Calculated properties

[transition-state theory on r²SCAN+rVV10] a-SiBCN (8 at.% H, Si28B24N54C8H10 supercell), reaction Si-N + H2 → Si-H + H-N of one molecule with one Si-N bond, at one 1.9 Å bond picked for a low product, with the attacked Si bonded to 3 N and 1 C, and the leaving N to 1 B and 2 Si at angles of 103° and 154° to the bond (remark: not checked against measurements; the glass is a bond-switching model; other bonds change too; this glass's gap and easiest reactions may be those of defects; may be several orders of magnitude too high; rough, as the saddle's unstable mode wasn't resolved; no tunnelling or back reaction): log10 rate coefficient (s⁻¹, molecule already at the bond, 25 °C) = 12.1, log₁₀ k_eff (effective rate per bond in s⁻¹, equilibrium with 1 bar gas, 25 °C) = -22.7
[transition-state theory on r²SCAN+rVV10] hydrogenated amorphous silicon carbonitride (SiCN:H) with 21% H (modelled as Si46N32C26H28), reaction Si-C + NH3 → Si-NH2 + H-C of one molecule with one Si-C bond, at one 1.91 Å bond picked for a low product, with the attacked Si bonded to 2 N and 2 C, and the leaving C to 1 H and 3 Si at angles of 84°, 114° and 122° to the bond (remark: not checked against measurements; the glass is a bond-switching model; this glass's gap and easiest reactions may be those of defects; may be several orders of magnitude too high; no tunnelling or back reaction): log10 rate coefficient (s⁻¹, molecule already at the bond, 25 °C) = 1.5, log₁₀ k_eff (effective rate per bond in s⁻¹, equilibrium with 1 bar gas, 25 °C) = -18.0
[transition-state theory on ωB97M-V with Lindemann falloff] gas-phase reaction CH2ICHO → CH2CO + HI (remark: this method missed its lab check on main-group rates; spin-contaminated): log10 k(T, p) in s⁻¹ for T = 300 °C, p = 100 Pa, bath gas N2 = -6.8
[r²SCAN+rVV10 + harmonic transition-state theory on rescaled rev-vdW-DF2 geometries and vibrations] outward diffusion of N at the Si-terminated NiSi2(111) surface, 2.0 N atoms/nm², from its most stable site 2.58 to 5.16 Å deep to that up to 2.58 Å deep (remark: not checked against measurements; a whole plane shifted sideways, so it may depend on the slab's size; a lower minimum on the inner side makes the barrier from there higher): log₁₀(k/s⁻¹) at 200 °C = 7.9, log₁₀(k/s⁻¹) at 300 °C = 8.7, log₁₀(k/s⁻¹) at 400 °C = 9.3